Calculated properties

orthorhombic BaUO4 [Pbcm] was studied in r²SCAN, where its mass per unit volume equals 7.49 g/cc, its signed distance to the hull of all other phases (positive above) equals -70 meV per atom and its crystal binding energy relative to isolated atoms equals 6.59 eV/atom. In the lab, it shows a density of 7.56 g/cm³ (orthorhombic, 298 K).
Within r²SCAN, orthorhombic In12V3ReO28 [Imm2] is found to have a mass per unit volume of 6.75 g/cc, a signed distance to the hull of all other phases (positive above) of 68 meV per atom and a crystal binding energy relative to isolated atoms of 4.90 eV/atom.